DFT results

r²SCAN-D4//ωB97X-D3(BJ) predicts that bond scission in a free Cr(CO)5(N2) molecule to form Cr(CO)4(N2) and CO (remark: not checked against measurements) has a bond dissociation energy at 0 K of 1.82 eV.

ωB97M-V//ωB97X-D3(BJ) gives bond scission in a free Co(CF3)(CO)3 molecule to form Co(CO)3 and CF3 (remark: not checked against measurements; the double hybrid and the other functionals disagree; a ground state's spin is unsure) a bond dissociation energy at 0 K of 2.07 eV.

PBE0-D3(BJ)//ωB97X-D3(BJ) predicts that the gas-phase dissociation CrCp(CO)(NO) → CrCp(CO) + NO (remark: not checked against measurements) has a bond dissociation energy at 0 K of 1.96 eV.

B2GP-PLYP-D3(BJ)//ωB97X-D3(BJ) gives the gas-phase dissociation Mo(acac)3 → Mo(acac)2 + acac (acac: acetylacetonato) (remark: not checked against measurements) a bond dissociation energy at 0 K of 4.24 eV.